DFT results

crystal & system & theory & remark & ²H quadrupole coupling constant C_Q [MHz] & η (EFG) \\
\hline
amorphous oxide of In and Ga in the atomic ratio 2:1 & H atom (neighbours Ga at 1.66 Å (which has 3 O), In at 2.19 Å (5 O), In at 2.44 Å (5 O); nearest O at 2.66 and 2.84 Å) at an O vacancy holding two H (charge +2; as one H on metal and a hydroxyl; the missing O was bonded to 2 In and 2 Ga; nearest metals Ga at 1.9 Å, In at 2.2 Å, In at 2.3 Å, Ga at 3.3 Å and Ga at 3.5 Å) & LAK on r2SCAN geometries & such values missed their lab check, which had only other elements; a learned potential made the glass & 0.057 & 0.49 \\
amorphous In$_{2}$O$_{3}$ & H atom (of a hydroxyl; nearest O at 0.981 and 1.74 Å; its O has In at 2.10 Å (which has 5 O), In at 2.27 Å (6 O)) at interstitial H (charge +1; as a hydroxyl; nearest metals In at 2.6 Å, In at 2.6 Å, In at 2.6 Å, In at 2.7 Å and In at 2.8 Å) & HSE06 on r2SCAN geometries & such values missed their lab check, which had only other elements; a learned potential made the glass & 0.238 & 0.05 \\
amorphous In-Ga-Zn oxide (In:Ga:Zn = 2:1:3) & H atom (of a hydroxyl; nearest O at 0.995 and 1.77 Å; its O has Zn at 2.00 Å (which has 4 O), Zn at 2.04 Å (4 O), In at 2.46 Å (6 O)) at interstitial H (charge +1; as a hydroxyl; nearest metals Zn at 2.5 Å, Zn at 2.5 Å, Zn at 2.6 Å, In at 2.7 Å and In at 3.2 Å) & LAK on r2SCAN geometries & such values missed their lab check, which had only other elements; a learned potential made the glass; includes a lasting rearrangement of the glass & 0.206 & 0.01 \\
amorphous mixed oxide of indium, gallium and zinc in the atomic proportions 4:1:1 & H atom (neighbours In at 1.94 Å (which has 5 O), In at 2.01 Å (5 O); nearest O at 2.73 and 2.77 Å) at an O vacancy holding one H (charge +1; as H on metal; the missing O was bonded to 4 In; nearest metals In at 2.1 Å, In at 2.3 Å, In at 2.5 Å, In at 2.6 Å and Ga at 3.3 Å) & LAK on r2SCAN geometries & such values missed their lab check, which had only other elements; a learned potential made the glass & -0.028 & 0.67 \\
low-density amorphous structure of InGaZnO$_{4}$ at 5.53 grams per cubic centimetre & H atom (neighbours Ga at 1.56 Å (which has 3 O); nearest O at 2.53 and 2.67 Å) at an O vacancy with one H 2.7 Å away (charge -1; as H on metal; the missing O was bonded to 1 Ga and 2 Zn; the metals nearest to the vacant site are Ga at 1.4 Å, Zn at 1.8 Å, Ga at 2.9 Å, Zn at 3.4 Å and Ga at 3.7 Å) & LAK on r2SCAN geometries & such values missed their lab check, which had only other elements; a learned potential made the glass; metals trap two of the electrons, and in HSE06 such forms are almost never as stable as charge +1 & 0.077 & 0.14 \\
amorphous mixed oxide of indium, gallium and zinc in the atomic proportions 2:1:1 & H atom (of a hydroxyl; nearest O at 0.981 and 2.02 Å; its O has Zn at 2.02 Å (which has 5 O), In at 2.19 Å (6 O), In at 2.56 Å (5 O); H at 2.29 Å) at two interstitial H from a split H2 (charge 0; as one H on metal and a hydroxyl; the metals nearest to either H are In at 1.7 Å, Zn at 2.5 Å, Ga at 2.6 Å, In at 2.6 Å and Ga at 3.0 Å) & HSE06 on r2SCAN geometries & such values missed their lab check, which had only other elements; a learned potential made the glass; the structure isn't a minimum in HSE06 & 0.251 & 0.06 \\
amorphous oxide of In and Ga in the atomic ratio 1:1 & H atom (of a hydroxyl; nearest O at 0.971 and 1.90 Å; its O has Ga at 1.99 Å (which has 5 O), In at 2.29 Å (6 O)) at interstitial H (charge -1; as a hydroxyl; nearest metals Ga at 2.4 Å, In at 2.5 Å, In at 2.6 Å, Ga at 3.1 Å and In at 3.2 Å) & HSE06 on r2SCAN geometries & such values missed their lab check, which had only other elements; a learned potential made the glass; metals trap two of the electrons, and in HSE06 such forms are almost never as stable as charge +1; includes a lasting rearrangement of the glass & 0.277 & 0.02 \\
amorphous In-Zn oxide (In:Zn = 2:1) & H atom (of a hydroxyl; nearest O at 1.016 and 2.77 Å; its O has Zn at 2.10 Å (which has 4 O), In at 2.15 Å (5 O), In at 2.23 Å (5 O); H at 1.260 Å) at two interstitial H from a split H2 (charge 0; as one H on metal and a hydroxyl; the metals nearest to either H are Zn at 1.8 Å, In at 2.0 Å, Zn at 2.5 Å, In at 2.6 Å and In at 2.6 Å) & LAK on r2SCAN geometries & such values missed their lab check, which had only other elements; a learned potential made the glass & 0.167 & 0.06 \\
amorphous mixed oxide of indium, gallium and zinc in the atomic proportions 1:1:2 & H atom (neighbours Zn at 1.68 Å (which has 3 O), In at 1.91 Å (5 O); nearest O at 2.59 and 2.82 Å) at an O vacancy holding one H (charge -1; as H on metal; the missing O was bonded to 2 In and 2 Zn; nearest metals Zn at 1.9 Å, In at 2.1 Å, Zn at 2.7 Å, In at 3.0 Å and Ga at 3.2 Å) & r2SCAN & such values missed their lab check, which had only other elements; a learned potential made the glass; metals trap two of the electrons, and in HSE06 such forms are almost never as stable as charge +1 & 0.057 & 0.42 \\
amorphous In-Zn oxide (In:Zn = 1:5) & H atom (neighbours Zn at 1.80 Å (which has 3 O), Zn at 1.81 Å (3 O), Zn at 1.89 Å (3 O); nearest O at 2.76 and 2.81 Å) at an O vacancy holding two H (charge +2; as one H on metal and a hydroxyl; the missing O was bonded to 4 Zn; nearest metals Zn at 1.7 Å, Zn at 2.0 Å, Zn at 2.2 Å, Zn at 2.6 Å and In at 3.1 Å) & LAK on r2SCAN geometries & such values missed their lab check, which had only other elements; a learned potential made the glass; includes a lasting rearrangement of the glass & -0.032 & 0.33 \\
amorphous Ga-Zn oxide (Ga:Zn = 2:1) & H atom (neighbours Zn at 1.66 Å (which has 4 O), Ga at 1.69 Å (3 O); nearest O at 2.60 and 2.60 Å) at interstitial H (charge -1; as H on metal; nearest metals Zn at 1.7 Å, Ga at 1.7 Å, Ga at 3.2 Å, Ga at 3.3 Å and Ga at 3.4 Å) & r2SCAN & such values missed their lab check, which had only other elements; a learned potential made the glass; usually not the lowest form at this charge; includes a lasting rearrangement of the glass & 0.065 & 0.45 \\
amorphous In-Ga oxide (In:Ga = 1:5) & H atom (neighbours Ga at 1.53 Å (which has 3 O); nearest O at 2.56 and 2.62 Å) at an O vacancy holding one H (charge -1; as H on metal; the missing O was bonded to 3 Ga; nearest metals Ga at 1.8 Å, Ga at 1.8 Å, Ga at 2.0 Å, Ga at 3.3 Å and Ga at 3.6 Å) & HSE06 on r2SCAN geometries & such values missed their lab check, which had only other elements; a learned potential made the glass; metals trap two of the electrons, and in HSE06 such forms are almost never as stable as charge +1 & 0.086 & 0.05 \\